Simulation summary

## KB2BiO6 in R-3
r2SCAN+D3(BJ) results
mean electronic relative permittivity: 3.469
long-wavelength refractive index (mean over directions): 1.862
birefringence (extraordinary less ordinary index): -0.396

## ZnGa2SnN4 in I-42m
GGA-PBEsol results
remark: doubtful
mean electronic relative permittivity: 7.376
mean lattice thermal conductivity at 300 K: 71.82 W/(m K)
lattice thermal conductivity across the c axis at 300 K: 73.50 W/(m K)
lattice thermal conductivity along the c axis at 300 K: 68.46 W/(m K)
mean lattice thermal conductivity at 300 K with a single isotope of each element: 84.48 W/(m K)
long-wavelength refractive index (mean over directions): 2.716

## Fr4Au4Se3S in Imm2, at 1.5 gigapascals
GGA-PBEsol results
mean electronic relative permittivity: 5.318
long-wavelength refractive index (mean over directions): 2.306

## Sr4PbTe5 in I4/m
r²SCAN results
mean electronic relative permittivity: 6.885
long-wavelength refractive index (mean over directions): 2.624
birefringence (extraordinary less ordinary index): 0.240

## SrMg3SnN4 in Cm
GGA-PBEsol results
remark: doubtful
mean electronic relative permittivity: 6.540
long-wavelength refractive index (mean over directions): 2.557

## La3Tl3Se2STe3 in Cm
r²SCAN results
mean electronic relative permittivity: 7.496
long-wavelength refractive index (mean over directions): 2.738

## Mg2CdHgSe4 in I-42m
GGA-PBEsol results
remark: doubtful
mean electronic relative permittivity: 6.848
long-wavelength refractive index (mean over directions): 2.617

## RbAlO2 in I-42d
GGA-PBEsol results
mean electronic relative permittivity: 2.912
long-wavelength refractive index (mean over directions): 1.706
birefringence (extraordinary less ordinary index): -0.010

## Sc2S2Te in Immm, (100) plane strained biaxially by +4.5%, remaining dimensions unchanged
GGA-PBEsol results
remark: doubtful
mean electronic relative permittivity: 10.05
long-wavelength refractive index (mean over directions): 3.170

## Cs2Li4PSb in Pmm2
GGA-PBEsol results
remark: doubtful
mean electronic relative permittivity: 6.427
long-wavelength refractive index (mean over directions): 2.535

## LaLuCu2O2Te2 in P4mm
GGA-PBEsol results
remark: doubtful
mean electronic relative permittivity: 9.735
long-wavelength refractive index (mean over directions): 3.120

## SnGeC2 in Cmmm
SOGGA11 results
mean electronic relative permittivity: 8.749
long-wavelength refractive index (mean over directions): 2.958

## Tl2ZnGeS4 in I-42m
r²SCAN results
remark: doubtful
mean electronic relative permittivity: 7.044
long-wavelength refractive index (mean over directions): 2.654

## HgGaAlTe2Se2 in C2
r2SCAN+D3(BJ) results
mean electronic relative permittivity: 7.995
long-wavelength refractive index (mean over directions): 2.828

## ZnCd3P8 in P1
GGA-PBEsol results
mean electronic relative permittivity: 10.17
long-wavelength refractive index (mean over directions): 3.189

## BeAg2SiSe4 in I-4
r²SCAN results
mean electronic relative permittivity: 6.875
long-wavelength refractive index (mean over directions): 2.622

## Ca4PBiBr2 in P2/m
r²SCAN results
remark: doubtful: two programs disagree under PBEsol
mean electronic relative permittivity: 5.778
long-wavelength refractive index (mean over directions): 2.404

## YScIn2N4 in C2/m
N12 results
mean electronic relative permittivity: 9.305
long-wavelength refractive index (mean over directions): 3.050

## KNaAsH in P3m1
DFT-LDA results
remark: doubtful
mean electronic relative permittivity: 5.803
long-wavelength refractive index (mean over directions): 2.409

## ScIn2N3 in P-3m1
GGA-PBEsol results
remark: doubtful
mean electronic relative permittivity: 9.634
mean lattice thermal conductivity at 300 K: 10.60 W/(m K)
lattice thermal conductivity across the c axis at 300 K: 11.07 W/(m K)
lattice thermal conductivity along the c axis at 300 K: 9.658 W/(m K)
mean lattice thermal conductivity at 300 K with a single isotope of each element: 10.61 W/(m K)
long-wavelength refractive index (mean over directions): 3.104

## BaCaSnF8 in Cm
GGA-PBEsol results
mean electronic relative permittivity: 2.295
long-wavelength refractive index (mean over directions): 1.515

## Sc2ZnSiO6 in R3
HLE16 results
mean electronic relative permittivity: 3.898
long-wavelength refractive index (mean over directions): 1.974
birefringence (extraordinary less ordinary index): -0.056

## CaBi2S3O in Cm
r²SCAN results
mean electronic relative permittivity: 6.773
long-wavelength refractive index (mean over directions): 2.603

## Mg3Zn2S2SeTe2 in Cm
GGA-PBEsol results
remark: doubtful
mean electronic relative permittivity: 6.020
long-wavelength refractive index (mean over directions): 2.454